{"compound": "Zn2InAl3O8", "space_group": "Cm", "method": "DFT (LDA)", "remark": "doubtful: it includes the strain energy of another functional's geometry", "formation energy from the elements [eV atom⁻¹]": -2.4}
{"compound": "GeHf3C3Sn", "space_group": "R3m", "method": "DFT-PBEsol", "formation energy from the elements [eV atom⁻¹]": 0.1}
{"compound": "InB5N6", "space_group": "No. 187", "method": "PET-OMat-S (machine-learned potential)", "remark": "doubtful: it includes the strain energy of another functional's geometry", "formation energy from the elements [eV atom⁻¹]": 0.4}
{"compound": "ordered HgS0.2Te0.8", "space_group": "No. 160", "method": "PET-OMat-S (machine-learned potential)", "formation energy from the elements [eV atom⁻¹]": -0.1}
{"compound": "MgIn2HfO6", "space_group": "No. 164", "method": "MACE-MPA-0 (machine-learned potential)", "formation energy from the elements [eV atom⁻¹]": -2.4}
{"compound": "ordered Hg0.2Zn0.8Te", "space_group": "No. 82", "method": "DFT-r2SCAN", "formation energy from the elements [eV atom⁻¹]": -0.5}
{"compound": "CoNi3Ge2Si2", "space_group": "No. 99", "method": "DFT (LDA)", "remark": "doubtful: it includes the strain energy of another functional's geometry", "formation energy from the elements [eV atom⁻¹]": -0.3}
{"compound": "ordered KLi4Ta0.5Nb0.5O5", "space_group": "No. 1", "method": "DFT-PBEsol", "formation energy from the elements [eV atom⁻¹]": -2.3}
{"compound": "MoSeTe", "space_group": "No. 156", "system": "P3m1 chemical order, 7% hetero-pairs", "method": "rev-vdW-DF2", "formation energy from the elements [eV atom⁻¹]": -0.4}
{"compound": "PbCdSSe", "space_group": "No. 160", "method": "r2SCAN+rVV10", "formation energy from the elements [eV atom⁻¹]": -0.6}
{"compound": "AlAs", "space_group": "Pa-3", "method": "DFT-r2SCAN", "formation energy from the elements [eV atom⁻¹]": -0.5, "lab value": "AlAs (F-43m): formation enthalpy -116.3 kJ/mol (298.15 K)"}
{"compound": "Mg2PtPd", "space_group": "No. 225", "method": "DFT-r2SCAN", "remark": "doubtful: it includes the strain energy of another functional's geometry", "formation energy from the elements [eV atom⁻¹]": -0.8}
{"compound": "IrSn4", "space_group": "No. 68", "method": "PET-MAD-S 1.6 (machine-learned potential)", "formation energy from the elements [eV atom⁻¹]": -0.1}
{"compound": "K2CuFeF6", "space_group": "P4/mmm", "method": "DFT-PBE", "formation energy from the elements [eV atom⁻¹]": -2.3}
{"compound": "InCuO", "space_group": "No. 67", "method": "SevenNet-l3i5 (machine-learned potential)", "remark": "doubtful: it relaxed to a cell whose proportions differ from the given one's by over 8%", "formation energy from the elements [eV atom⁻¹]": -0.5}
{"compound": "TlBi", "space_group": "Pm-3m", "method": "DFT-r2SCAN", "remark": "doubtful: it includes the strain energy of another functional's geometry", "formation energy from the elements [eV atom⁻¹]": 0.1}
{"compound": "HfNiSi", "space_group": "F-43m", "method": "PET-OMat-S (machine-learned potential)", "formation energy from the elements [eV atom⁻¹]": -0.8}
{"compound": "ordered Zr0.8Hf0.2O2", "space_group": "No. 166", "method": "DFT-PBE", "remark": "doubtful: it includes the strain energy of another functional's geometry", "formation energy from the elements [eV atom⁻¹]": -3.4}
{"compound": "V4InO10", "space_group": "No. 12", "method": "PBE+U", "formation energy from the elements [eV atom⁻¹]": -2.2}
{"compound": "Pd3AgCoIn", "space_group": "No. 156", "method": "MACE-MPA-0 (machine-learned potential)", "formation energy from the elements [eV atom⁻¹]": -0.1}
{"compound": "Mg2PbSn2S5", "space_group": "No. 139", "method": "DFT-PBE", "formation energy from the elements [eV atom⁻¹]": -0.8}
{"compound": "Sn6S5Se", "space_group": "No. 164", "method": "DFT-r2SCAN", "remark": "doubtful: it includes the strain energy of another functional's geometry", "formation energy from the elements [eV atom⁻¹]": -0.4}
{"compound": "CsTiSSe", "space_group": "Pmm2", "method": "DFT (LDA)", "formation energy from the elements [eV atom⁻¹]": -1.1}
{"compound": "Rb2NaCr3F12", "space_group": "No. 166", "method": "PBE+U", "formation energy from the elements [eV atom⁻¹]": -3.1}